Within DFT-HSE06, rhombohedral Bi2 S2 Se1 (R-3m, no. 166) is found to have a total magnetic moment per atom of 0.00 μB per atom.